{"compound": "SrZrNbIr2 intermetallic", "space_group": "I-4m2, no. 119", "method": "r²SCAN", "electron occupation of the 4d subshell per zirconium atom": 3.1, "barycentre of the filled part of the Zr 4d band referenced to the Fermi energy [eV]": -2.51, "electron occupation of the 4d subshell per niobium atom": 4.3, "barycentre of the filled part of the Nb 4d band referenced to the Fermi energy [eV]": -2.30, "electron occupation of the 5d subshell per iridium atom": 8.0, "barycentre of the filled part of the Ir 5d band referenced to the Fermi energy [eV]": -3.14}
{"compound": "YMg4Co intermetallic", "space_group": "Pmma, no. 51", "method": "r²SCAN", "main component V_zz of the EFG tensor at Y [×10²¹ V/m²]": 4.93, "quadrupole asymmetry parameter for yttrium": 0.17, "main component V_zz of the EFG tensor at Co [×10²¹ V/m²]": 6.42, "quadrupole asymmetry parameter for cobalt": 0.68, "Co quadrupolar coupling magnitude [MHz]": 65.2, "highest Co NQR frequency [MHz]": 13.3}